First-principles data

Compound; Symmetry; System; Theory; Remark; Result; measured
SnAu₂Sc; P4/mmm, tetragonal; -; HSE; -; bulk modulus K 105 GPa; -
PdPtF6; R-3; -; r2SCAN+SOC; -; density of states within about 0.2 eV of the Fermi energy 1.095 states/eV per atom; -
Sn₂CuNiCo; P3m1, trigonal; -; r²SCAN; without LO-TO splitting; highest Γ-point phonon frequency 268 cm^-1; -
ordered SnS₀.₆Te₀.₄; C2/m, monoclinic; -; optB88-vdW; -; ΔEf -0.44 eV per atom; -
Au₂Pt₃; P3̄m1, trigonal; -; HISS; -; volume per atom 16.0 Å^3/atom; -
CoAuIn3; P3m1; -; GGA-PBEsol; -; volume per atom 19.2 Å^3/atom; -
KCaYF6; P-6; -; HISS; -; "polycrystalline transverse sound velocity 3.180 km/s; elastic Debye temperature θD 446.3 K"; -
PdBaO₃; R3̄, rhombohedral; -; DD-r2SCANH; -; calculated E_gap 2.16 eV; -
BiSnCu; F4̄3m, cubic; -; r²SCAN; -; "D_calc 8.917 g/cc; average nearest-neighbor distance 2.871 angstrom; cell parameter a 6.630 angstrom; Cu-site bond length averaged over the 8 nearest neighbours 2.871 angstrom"; -
K₂SbO₃F; I4mm, tetragonal; -; PBEsol+D3; -; ΔEf -2.01 eV per atom; -
Ni₃Mo; Pmmm, orthorhombic; -; OFR2; -; "density of states within about 0.2 eV of the Fermi energy 1.037 states/eV per atom; Fermi-surface average of vF 2.923 10⁵ m/s; ΔE relative to I4/mmm 63.34 meV atom⁻¹"; -
antiperovskite InTi₃N; -; -2% equibiaxial strain in (001); PET-OMat-S (machine-learned potential); -; volume per atom 14.7 Å^3/atom; -
alpha-GeTe; R3m; +5.4% shear strain between [11-20] and [1-100]; PET-OMAD-S (machine-learned potential); -; "strain-induced change in total energy 7.914 meV atom⁻¹; tangential stress 1.788 GPa"; -
BeO₂; Pa3̄, cubic; -; r²SCAN; -; "D_calc 3.485 g/cc; average nearest-neighbor distance 1.577 angstrom; cell parameter a 4.276 angstrom; Be-site bond length averaged over the 6 nearest neighbours 1.817 angstrom"; -
rhombohedral AlLaO₃; R3̄c, rhombohedral; shear strain of +0.75% between the [11̄00] and [112̄0] directions; HSE; doubtful: the cell may not be fully relaxed; calculated lowest direct bandgap 5.255 eV; unstrained AlLaO3 (perovskite, R-3c): band gap 5.6 eV
Sn₂ScLiO₆; R3, rhombohedral; ε_[0001] = +1.2%, uniaxial; HSE; -; volume per atom 11.5 Å^3/atom; -
PdPtNi₂V₂; Pmm2, orthorhombic; -; HSE; -; lowest zone-center optical phonon frequency (negative if imaginary) 76.03 cm^-1; -
ordered Cd₀.₅Zn₀.₅Te; P3m1, trigonal; -; r²SCAN; -; density of states within about 0.2 eV of the Fermi energy 0.055 states/eV per atom; -
Al₃B₂As₅; Imm2, orthorhombic; -; HSEsol; -; calculated E_gap 1.27 eV; -
Cd₃GeN; Pm3̄m, cubic; -; GGA-PBEsol; -; "νH 0.428; longitudinal acoustic velocity (polycrystalline average) 3.627 km/s; polycrystalline transverse sound velocity 1.287 km/s; elastic Debye temperature θD 164.1 K"; -
Pt₅TiP; P4/mmm, tetragonal; -; HISS; -; density of states within about 0.2 eV of the Fermi energy 0.402 states/eV per atom; -
CrNb₅; Cmmm, orthorhombic; -; HSE12s; -; calculated E_gap 0.00 eV; -
AlGa₂B₂P₅; Cm, monoclinic; in the Ga₂AlB₂As₅ lattice; MACE-MPA-0 (machine-learned potential); without LO-TO splitting; highest Γ-point phonon frequency 485 cm^-1; -
SnCuTa; P6₃/mmc, hexagonal; -; MS2; -; density of states within about 0.2 eV of the Fermi energy 0.822 states/eV per atom; -